First-principles data

Formula  Symmetry  System  lab value  Method  Remark  Result
ZrTiO4  C2/m  (100) surface, 6.1 Å film  -  DFT (PBE)  -  ionization potential (IP) 7.68 eV
rock salt hafnium(III) nitride  -  (110) face, 14.5 Å slab  -  DFT (PBE)  -  average DOS within approximately ±0.2 eV of the Fermi level 0.389 states/eV per atom
SiGe  Imm2  S substituting for Ge, 1 in 16  -  RPBE  doubtful: it includes the strain energy of another functional's geometry  substitutional energy 1.17 eV
γ-lithium metaaluminate  -  (001) face, 4.7 Å slab  -  HSE06@PBE  -  computed direct band gap 5.114 eV
Pb2SSe  R-3m  neutral H interstitial, under +1.5% of biaxial strain in the (0001) plane ({111} on the underlying cubic axes), 28-atom cell, from the pure elements  -  PET-OMat-S (machine-learned potential)  -  ΔEf 0.86 eV
In2AlAs2Sb  #156  (11-20) face, 6.5 Å slab  -  PET-OMAD-S (machine-learned potential)  -  surface formation energy 0.50 J/m^2
NbPBr  P-6m2  under -0.75% of biaxial strain in the (0001) plane  -  PBE+D3(BJ)  -  lattice parameter a 3.238 Å; c-axis lattice parameter 12.62 Å
LaYNb2O8 (lanthanum yttrium niobium oxide)  #5  Ta substituting for Nb (site 2 of 2), substituted fraction x = 1/4  -  DFT (PBEsol)  doubtful  substitutional energy -0.51 eV
rock salt zirconium monophosphide  -  neutral Zr vacancy, P-rich limit, 32-atom supercell  -  DFT-LDA  doubtful: it includes the strain energy of another functional's geometry  ΔEf 0.67 eV
rhombohedral Bi  R-3m  (10-11) surface, 15.1 Å film  Bi (phase not stated): mean surface energy 0.521 J/m² (512 K, in vacuum or argon)  RPBE  doubtful: it includes the strain energy of another functional's geometry  surface formation energy 0.18 J/m^2
InAlSe2  Cm  Zn substituting for Al (site 3 of 3), 16.7% Zn  -  DFT-LDA  doubtful  net spin magnetization integrated over the cell 0.232 Bohr magnetons; highest spin magnetic moment among all atomic sites 0.057 Bohr magnetons
SnGe (tin germanide)  #69  (100) face, 5.5 Å slab  -  DFT (PBE)  -  mean nearest-neighbour distance 2.694 Å; slab thickness between the outermost nuclei 2.770 Å; shortest nearest-neighbor distance 2.534 Å
rutile-type iridium(IV) oxide  -  (100) face, 11.2 Å slab  -  DFT (PBEsol)  -  WF 6.08 eV
Re3S4Cl  #2  isolated sheet, thickness 1 layer  -  DFT (PBE)  doubtful: it includes the strain energy of another functional's geometry  formation enthalpy -0.66 eV atom⁻¹
BaCa3F4Cl4  #107  -  -  PET-MAD-S 1.6 (machine-learned potential)  -  bulk elastic modulus 48 GPa
indium monoantimonide  -  (110) face, 4.7 Å slab  -  r2SCAN meta-GGA  -  mean nearest-neighbour distance 2.793 Å; slab thickness between the outermost nuclei 2.949 Å; shortest nearest-neighbor distance 2.793 Å
CsRb3K2Br6  Cmmm  -  -  DFT (PBE)  doubtful  hole effective mass (harmonic mean over directions) 1.302 m_e
Hf3TiC4 (hafnium titanium carbide)  #166  (11-20) face, 4.8 Å slab  -  DFT (PBE)  -  computed E_gap 0.00 eV
Na2Li2Ba3SrH12  #115  Hg substituting for Li, substituted fraction x = 1/4  -  MACE-MPA-0 (machine-learned potential)  -  substitutional energy 3.22 eV
Ta3AsP2  #8  -  -  MACE-MPA-0 (machine-learned potential)  -  Voigt–Reuss–Hill shear modulus 125.9 GPa; E_VRH 313.8 GPa; maximum phonon frequency at Γ (simulation cell) 351.9 cm^-1; ν (Hill average) 0.246; isotropic aggregate VP 5.665 km/s; transverse elastic wave velocity in the polycrystal 3.287 km/s
TaAsP  #12  -  -  PET-OMat-S (machine-learned potential)  without LO-TO splitting  highest Γ-point phonon frequency 335 cm^-1
Co2GeSi  P21  (100) surface, 8.9 Å film  -  DFT (PBEsol)  -  surface formation energy 1.76 J/m^2
Pb2Sn4S3Se3  #6  neutral Sn vacancy (site 1 of 4), 24 atoms per supercell  -  DFT (PBE)  -  mean outward relaxation of the nearest neighbours around the defect 0.087 Å; maximum host-atom displacement 0.304 Å
behierite (BTaO4)  -  (110) face, 13.2 Å slab  -  r2SCAN meta-GGA  -  ionization potential (IP) 8.36 eV
Fe2P-type Pt2Ge  P-62m  -  -  DFT (PBE)  -  volume 15.8 A^3/atom
SnCdSeTe  R3m  Ga substituting for Sn, 1 in 7  -  rVV10  doubtful  average DOS within approximately ±0.4 eV of the Fermi level 0.223 states/eV per atom
SnGe5 (tin germanide)  #156  -  -  r2SCAN meta-GGA  -  average DOS within approximately ±0.4 eV of the Fermi level 0.058 states/eV per atom
CdHg4S5 (cadmium mercury sulfide)  #22  -  -  DFT (PBE)  -  volume 26.8 A^3/atom
Zintl phase sodium thallide  -  (001) face, 5.6 Å slab  -  AM05  doubtful: it includes the strain energy of another functional's geometry  surface formation energy 0.41 J/m^2
Sn5ZnO6 (tin zinc oxide)  #25  isolated sheet, thickness 1 layer  -  PBE0@PBE  doubtful  EA 1.93 eV
Mg3ZnF8 (magnesium zinc fluoride)  #71  -  -  r2SCAN meta-GGA  -  maximum phonon frequency at Γ (simulation cell) 524.0 cm^-1; enthalpy of mixing ΔH_mix from the P42/mnm end members MgF2 and ZnF2 1.328 meV atom⁻¹
SiO2  -  (0001) film, about 9 Å thick, with Se for the outermost O  -  revTPSS  -  ionization potential (IP) 6.56 eV